uncharged 180° domain wall in an NbOI2-type monolayer of NbOFCl (Cl and F on alternate bridges, with the metals paired across Cl), started within a pair of chains, two walls per 2 cells
functional: r²SCAN+rVV10
remark: not checked against measurements; the wall may be at a saddle, and functionals differ widely
domain wall energy (negative if stripe domains are favored): -1.08 meV/Å
peak polar displacement between the walls normalised to that of the uniformly polarised layer: 1.03

alpha-Al2O3 [R-3c], interstitial Mo, net spin 1 μB at charge -1 and 0 μB at charge -2
functional: HISS
remark: one charge is never the lowest (negative U); such values missed their lab check
E(q = -1, R_eq of q = -2) − E(q = -1, R_eq of q = -1): 1.12 eV
dimensionless Huang–Rhys coupling constant S for the defect relaxing in charge state -1 from its charge -2 geometry: 15
effective phonon energy ħΩ in charge state -1, along the -1/-2 configuration coordinate: 65 meV
E(q = -2, R_eq of q = -1) − E(q = -2, R_eq of q = -2): 1.11 eV
dimensionless Huang–Rhys coupling constant S for the defect relaxing in charge state -2 from its charge -1 geometry: 15
effective phonon energy ħΩ in charge state -2, along the -1/-2 configuration coordinate: 64 meV

amorphous phase of Ti48Al12O40, melted and then quenched
functional: r²SCAN on PBEsol geometries
remark: a learned potential made the glass
density of states at the Fermi level: 0.50 states/(eV atom)

zincblende indium(III) arsenide [F-43m], lithium interstitial, charge state +1
functional: PBEsol (partly with r²SCAN force constants) + T-matrix
remark: not checked against measurements; the defect's scattering is probably a little low; a charged defect's resonance can depend on the cell's size; the host's gap nearly or wholly closes in this functional
minimum resonant phonon-scattering frequency, sharp or broad, from the phase shifts δ(ω): 2.2 THz

gallium antimonide [F-43m], Cd_Ga at the Sb core of the 30° Shockley partial dislocation, Burgers vector 1/6⟨112⟩, line along ⟨110⟩, glide plane (111), core structure: glide set, with its core atoms paired along the line, one defect per 17.3 Å of line
functional: HSE06 on r²SCAN geometries
remark: the same calculation in r2SCAN missed its lab check in Si; includes the potential of a charged line, which depends on the cell; an electronic state is unsure
binding energy to the dislocation in charge state -1 (positive = attractive): 0.44 eV

atomic I on mixed-terminated (Al/Ni) NiAl(110) pre-dosed with 7.5 I per nm², slab area 0.94 × 10⁻¹⁴ cm² per cell
functional: rev-vdW-DF2
remark: the layer rearranges into a higher form than its reference, and a lower one may exist
closest I(ads)–Ni(surf) contact: 2.60 Å
closest I(ads)–Al(surf) contact: 2.86 Å

ordered Ga0.25Al0.75P [P-43m], niobium replacing aluminum, chemically ordered alloy
functional: HSE06
remark: less sure for a partly filled d or f shell
trap level E_t − E_v (+1/0): 0.94 eV
trap depth E_c − E_t (+1/0): 1.37 eV

t-Hf0.5Zr0.5O2 (101) slab in vacuum (P42/nmc, 6 cation layers), hkl w.r.t. the 3.6 × 3.6 × 5.2 Å cell, planes alternately Hf and Zr, clean surfaces, 1 Mg_Hf and 1 V_O in a 45 Å² lateral cell, dopants at the film centre
functional: r²SCAN+rVV10
remark: not checked against measurements; includes the doped film's leaving its phase
E_sol(Mg), rock-salt MgO consumed, monoclinic HfO2 released: 0.355 eV per Mg
magnitude of the doping-induced change in the vacuum-level step: 0.10 eV

tantalum metal [P4_2/mnm], substitutional silver atom, lowest-energy inequivalent site
functional: PBEsol on r²SCAN geometries
remark: not checked against measurements
Ag defect formation energy (reference: elemental bulk Ag): 0.55 eV

pristine Cu(100), C atom (bonded to 3 H and Si; one of 3 alike) of intact adsorbed SiMe3(NMe2), surface coverage 0.99 nm⁻²
functional: r²SCAN on r²SCAN+rVV10 geometries
remark: the hole is probably overscreened in this small cell
Bader charge of C with the core hole (hole charge included): -1.46 e
ΔN_Bader of the adsorbate (core-hole state minus ground state, overestimates charge transfer): 0.36

CuZn [Pm-3m], brittle cleavage parallel to the (111) crystallographic plane, fracture surfaces ending in Zn and Cu layers respectively, originally 0.84 Å apart
functional: r2SCAN
remark: not checked against measurements
rigid W_sep (both faces together, unrelaxed): 3.60 J/m2
ideal cleavage strength (rigid separation): 19.5 GPa
displacement jump at peak traction: 0.6 Å
rigid separation energy per cut bond: 0.28 eV

gas-phase dissociative ionization e⁻ + Sc(NEtMe)2(OH) → Sc(NEtMe)(OH) + NEtMe⁺ (rearranged) + 2 e⁻
functional: ωB97M-V//ωB97X-D3(BJ)
remark: not checked against measurements
thermochemical onset at 0 K: 8.90 eV

alpha-SnO [P4/nmm], F on O's site next to interstitial H, charge +2, C1 symmetry, local vibrational mode: the 3rd highest of 3, a bend or wag of H across its bond to O
functional: r2SCAN
mode kinetic energy fraction on the defect H: 0.95
fraction of the mode's kinetic energy on one O atom 0.98 Å from the defect H atom: 0.04
inclination to the c axis of the motion of the hydrogen atom in the defect: 49 deg

Ge(111) surface with each topmost Ge atom bonded to one H atom, etch step (*Ge)GeH(OH)2 → *GeH + Ge(OH)2(g) (Ge(OH)2 leaving), simulation box with 1.25 nm² in-plane area
functional: RPBE//r²SCAN+rVV10
remark: r2SCAN+rVV10 missed its lab check on barriers
activation barrier: 1.66 eV
activation energy of the reverse reaction starting from the adsorbed products: 1.40 eV

indium(III) phosphide [P6_3mc], wurtzite phase, under uniaxial tensile stress in the [0001] direction
functional: r2SCAN
relative change in volume ΔV/V_0 under 15% tensile strain: 10.8 %
relative change in volume ΔV/V_0 under 16% tensile strain: 11.8 %
relative change in volume ΔV/V_0 under 17.5% tensile strain: 13.3 %
relative change in volume ΔV/V_0 under 20% tensile strain: 16.3 %

amorphous multicomponent oxide with In, Ga and Zn cations in a mole ratio of 1:3:2, Ga atom (neighbours O at 1.86, 1.87 and 1.89 Å; H at 1.60 Å; nearest metal Zn at 2.92 Å; 1.6 Å from the defect) at an O vacancy holding one H (charge -1; as H on metal; the missing O was bonded to 2 Ga and 2 Zn; nearest metals Ga at 1.8 Å, Zn at 2.2 Å, Ga at 2.4 Å, Zn at 3.3 Å and Ga at 3.6 Å)
functional: LAK on r²SCAN geometries
remark: such values missed their lab check; a learned potential made the glass; metals trap two of the electrons, and in HSE06 such forms are almost never as stable as charge +1
⁷¹Ga C_Q: 14.5 MHz
EFG tensor asymmetry: 0.57